Calculated properties

Within transition-state theory on optB88-vdW//r2SCAN+rVV10, bis(cyclopentadienyl)ruthenium adsorbed on a full inhibitor layer of pyridine (bound by pyridine → pyridine*; 2.5 per nm²), less one molecule per cell, on bare Ru(0001) (1.57 nm² cell, gas at 10 Pa) (remark: not checked against measurements; with estimated vibrations) is found to have a log10 of the equilibrium fractional coverage by the intact molecule, ignoring reactions (250 °C) of -5.5.
the gas-phase dissociation InMe2(OSiMe3)⁺ → InMe2 + OSiMe3⁺ (rearranged) was studied in ωB97M-V//ωB97X-D3(BJ) (remark: not checked against measurements), where its dissociation energy at 0 K equals 1.63 eV.
The Fe_Hf defect in monoclinic HfO2 (charge +2, spin 3, about C1 symmetry, nucleus: O with 1 Fe at 2.21 Å and 2 Hf at 2.22 to 2.26 Å, 2.21 Å from the atom with the most spin) was studied in HSE06 (remark: a lower, rearranged state exists), where its net p spin on the atom (in its PAW sphere) equals 0.764 electrons.
Within transition-state theory on r2SCAN+rVV10, the reaction In-O + H2O → In-OH + H-O of one molecule with one In-O bond in InGaZnO4 in the amorphous state (a single bond of length 2.12 Å selected for low TS energy, target In bound to 6 O, departing O bound to 1 Zn plus 2 In at 116° and 138° from the bond) (remark: not checked against measurements; a learned potential made the glass; other bonds change too; the search is unsure in glasses with a metal; includes the molecule's move from another atom, where it may react more easily; the attacked bond doesn't fully break; no tunnelling or back reaction) is found to have a log10 of the rate constant in s⁻¹ (once the molecule is beside the bond, 400 °C) of 12.6 and a log10 of the rate constant in s⁻¹ (once the molecule is beside the bond, 900 °C) of 12.8.
Within transition-state theory on r2SCAN+rVV10, the reaction O-H* + HfCl4 → O-HfCl3* + HCl at a full inhibitor layer of (3-aminopropyl)triethoxysilane (bound by APTES + H* → SiC7H18NO2* + C2H6O; 1.4 per nm²), less one molecule per cell, on a-SiO2 with a surface OH coverage of 4.1 per nm² (1.45 nm² supercell, gas pressure 10 Pa) (remark: not checked against measurements; one patch of a glass that a learned potential made; the slab has a lower form; with estimated vibrations) is found to have a Arrhenius activation energy of the reaction from the adsorbed state (250 °C) of 0.83 eV, a log10 of the prefactor of the reaction from the adsorbed state in s⁻¹ (250 °C) of 13.1, a log10 of the rate constant of the reaction from the adsorbed state in s⁻¹ (250 °C) of 5.1, a log10 of the reverse rate constant in s⁻¹ (250 °C) of 12.3 and a log10 of the reaction probability per collision (250 °C) of 0.0.
Within PBEsol ΔSCF on r2SCAN+rVV10 geometries, a C atom (in C2H5; bonded to 2 H and C, and to Si of the surface) of reacted C2H4 (turned into C2H5 (with H from the slab, on Si)) on Si(110) surface with each outermost Si atom capped by one H atom (coverage = 0.80/nm2) (remark: not checked against measurements; other products may be lower) is found to have a core-level C 1s binding-energy shift (relative to C bonded to 2 H and C in gaseous C2H4) of -2.29 eV.
Within scalar-relativistic MP2, a free pair of neutral boron and technetium atoms (head-on approach along the lowest potential curve found, at the stated c.m. energy) (remark: not checked against measurements) is found to have a distance of closest approach (at 1 eV) of 1.321 Å, a distance of closest approach (at 3 eV) of 1.273 Å, a distance of closest approach (at 10 eV) of 1.162 Å, a distance of closest approach (at 30 eV) of 1.005 Å, a distance of closest approach (at 100 eV) of 0.784 Å and a distance of closest approach (at 300 eV) of 0.578 Å.
the intralayer interstitial C_i in unsupported monolayer InSe was studied in r2SCAN+rVV10, where its most stable charge with Fermi level in mid gap equals 0.00 e.
An O atom (bonded to 2 Ga and 1 Zn; 3.85 Å from the defect) at an O vacancy holding one H (charge -1; as H on metal; the missing O was bonded to 2 In and 2 Zn; nearest metals In at 1.7 Å, Zn at 1.9 Å, Zn at 2.0 Å, Zn at 2.6 Å and Zn at 3.3 Å) in amorphous oxide with a metal composition of In:Ga:Zn = 1:1:2 was studied in HSE06 on r2SCAN geometries (remark: such values missed their lab check; a learned potential made the glass; it may ionize in a larger cell; metals trap two of the electrons, and in HSE06 such forms are almost never as stable as charge +1; includes a lasting rearrangement of the glass), where its quadrupole coupling C_Q of ¹⁷O equals -4.44 MHz.
Within r²SCAN, an In atom (with a share of the trapped electrons; neighbours O at 2.11, 2.14, 2.15, 2.31 and 2.51 Å; nearest metal In at 2.92 Å; 2.91 Å from the defect) at interstitial H (charge -1; as a hydroxyl; nearest metals Ga at 2.4 Å, Zn at 2.6 Å, In at 2.8 Å, In at 2.9 Å and Ga at 3.2 Å) in amorphous oxide with a metal composition of In:Ga:Zn = 1:4:1 (remark: a learned potential made the glass; metals trap two of the electrons, and in HSE06 such forms are almost never as stable as charge +1) is found to have a gain of s electrons in the atom's sphere (relative to the same atom without the defect) of 0.06.
A full inhibitor layer of tris(dimethylamino)(methyl)silane (bound by SiMe(NMe2)3 → SiC5H15N2* + C2H6N*) on clean molybdenum (110) surface (supercell area 1.54 nm², surface density 1.3 molecules per nm²) was studied in optB88-vdW//r2SCAN+rVV10 (remark: r2SCAN+rVV10 missed its lab check on layers' densities and losses), where its mean reaction energy per molecule equals -3.07 eV and its reaction energy of putting back the most weakly held molecule equals -2.77 eV.
Within PBEsol, the As vacancy in cubic BAs in F-43m, cubic (q = +1) (remark: from a small supercell, whose images affect the defect strongly; a lower structure may have been missed; this charge state may not be the stable one) is found to have a distance from the vacant site to B (the 4 nearest B) of 2.21 Å.